According to RPBE//r2SCAN+rVV10, the etch step *Ti + *OH + HF(g) + H2O(g) → *Ti-F + H2O(g) + H2O(g) (HF turning OH into H2O, with H2O as the proton's relay) on anatase TiO2(001) hydroxylated to 4.7 terminal OH per nm² (1.28 nm² surface cell) (remark: not checked against measurements) has a co-adsorption energy of both molecules before reaction (negative if bound) of -0.84 eV.
According to scalar-relativistic LDA, an isolated system of one neutral neon atom and one neutral hafnium atom (most stable electronic state found, E = 0 for the dissociated atoms) (remark: not checked against measurements) has an interaction energy (0.25 Å apart) of 6881.0 eV, an interaction energy (0.3 Å apart) of 4432.6 eV, an interaction energy (0.35 Å apart) of 2934.6 eV, an interaction energy (0.4 Å apart) of 2016.3 eV, an interaction energy (0.45 Å apart) of 1431.9 eV and an interaction energy (0.5 Å apart) of 1039.9 eV.
According to RPBE//rev-vdW-DF2, the reaction O2* → 2 O* on Mo/N-terminated β-Mo2N(001) (remark: it probably has a faster way to split; no saddle, as the path falls straight to the products; a reactant or product has no intact minimum) has an energy of the proposed path's top relative to the gas-phase reactant of -2.24 eV.
At the optB88-vdW//rev-vdW-DF2 level, *CH3N(CH)CH2CH2N(CH3)CH3 → *CH3N(CH)CH2CH2N(CH2)CH3 + *H on the Al/Co-terminated CoAl(110) facet (remark: not checked against measurements) shows a reaction energy (each species adsorbed separately) of -0.08 eV.